Crystal & Space group & System & Functional & Remark & Result \\
\hline
NbAu$_7$ & Fm$\bar{3}$m & - & DFT-HSE06 & doubtful: a missing or small moment may come from starting with too little spin, or none & density of states within about 0.2 eV of the Fermi level 0.823 states/eV per atom \\
LaIrSbO$_6$ & P312 & - & SCAN & - & density of states within about 0.2 eV of the Fermi level 0.526 states/eV per atom; spin polarisation near the Fermi level -96.44 %; largest spin moment on one atom 0.649 μB \\
CSe2 & P63/mmc & - & DFT-HSE06 & - & density of states within about 0.2 eV of the Fermi level 0.505 states/eV per atom \\
Co$_4$Cu$_5$ & I4/mmm & - & DFT-r2SCAN & - & density of states within about 0.2 eV of the Fermi level 0.575 states/eV per atom; spin polarisation near the Fermi level -54.61 %; largest spin moment on one atom 1.973 μB \\
La$_4$PtCu$_2$Pd & Pmm2 & - & DFT-PBEsol & - & density of states within about 0.2 eV of the Fermi level 0.981 states/eV per atom \\
ScNi$_2$Sb & Fm$\bar{3}$m & - & vdW-DF-C09 & - & density of states within about 0.2 eV of the Fermi level 0.475 states/eV per atom; mean Fermi velocity 3.646 10⁵ m/s \\
Co3Ni4Pd & P2/m & - & DFT-r2SCAN & - & density of states within about 0.2 eV of the Fermi level 0.872 states/eV per atom; spin polarisation near the Fermi level -69.43 %; largest spin moment on one atom 2.030 μB \\
La$_2$AsBi & P4/mmm & - & HSE03 & - & density of states within about 0.2 eV of the Fermi level 0.068 states/eV per atom \\
SrCa2Sn4 & Immm & - & AM05 & - & density of states within about 0.2 eV of the Fermi level 0.461 states/eV per atom \\
WTiTe$_4$ & Cm & - & rVV10 & - & density of states within about 0.2 eV of the Fermi level 0.699 states/eV per atom \\
Fe6O & P-31m & - & DFT-r2SCAN & - & density of states within about 0.2 eV of the Fermi level 0.682 states/eV per atom; spin polarisation near the Fermi level -72.32 %; largest spin moment on one atom 2.931 μB \\
HfFe$_2$Al & Fm$\bar{3}$m & under uniaxial strain of -1% in the [110] direction & DFT-PBEsol & - & density of states within about 0.2 eV of the Fermi level 1.018 states/eV per atom; mean Fermi velocity 2.097 10⁵ m/s; spin polarisation near the Fermi level -70.36 %; largest spin moment on one atom 0.506 μB; energy relative to the unstrained cell 1.079 meV/atom; uniaxial stress, positive in tension -2.656 GPa \\
CaAg$_2$Si$_2$ & I4/mmm & +2.4% (100) biaxial strain, out-of-plane dimension fixed & OFR2 & - & density of states within about 0.2 eV of the Fermi level 0.299 states/eV per atom \\
HfWSe$_4$ & P2/m & (001) plane strained biaxially by +1.5% & TASK & - & density of states within about 0.2 eV of the Fermi level 0.541 states/eV per atom \\
PtCu$_3$ & Pm$\bar{3}$m & (110) plane strained biaxially by +2% & DFT-r2SCAN & - & density of states within about 0.2 eV of the Fermi level 0.413 states/eV per atom; energy relative to the unstrained cell 8.753 meV/atom; mean in-plane stress, positive in tension 5.611 GPa \\
PdAu4Ag & F-43m & - & DFT-PBEsol & - & density of states within about 0.2 eV of the Fermi level 0.329 states/eV per atom \\
Cd$_3$SeTe$_2$ & I4/mmm & - & DFT-PBEsol & - & density of states within about 0.2 eV of the Fermi level 0.373 states/eV per atom \\
Re2Ir3Zn & P4/mmm & - & DFT (LDA) & - & density of states within about 0.2 eV of the Fermi level 0.663 states/eV per atom \\
MoC$_2$ & P6/mmm & using the MoB$_2$ cell parameters & DFT-HSE06 & - & density of states within about 0.2 eV of the Fermi level 0.578 states/eV per atom; mean Fermi velocity 7.520 10⁵ m/s \\
Ag$_2$CuRu$_2$ & I4/mmm & - & DFT-HSE06 & - & density of states within about 0.2 eV of the Fermi level 0.588 states/eV per atom \\
Ge3SSe5 & P31m & on the lattice of Pt3SSe5 & DFT (LDA) & doubtful: it relaxed to a cell whose proportions differ from the given one's by over 8% & density of states within about 0.2 eV of the Fermi level 0.386 states/eV per atom \\
ordered AlP$_{0.2}$As$_{0.8}$ & R$\bar{3}$m & under uniaxial strain of +1.2% in the [0001] direction & MVS & - & density of states within about 0.2 eV of the Fermi level 0.250 states/eV per atom \\
Ba$_6$MgPbO$_2$ & Fm$\bar{3}$m & (001) plane strained biaxially by +1% & r2SCAN+rVV10 & - & density of states within about 0.2 eV of the Fermi level 0.869 states/eV per atom; energy relative to the unstrained cell 1.100 meV/atom; mean in-plane stress, positive in tension 0.517 GPa \\
TaMoRuRh$_5$ & Pmm2 & - & DFT-PBEsol & - & density of states within about 0.2 eV of the Fermi level 0.564 states/eV per atom \\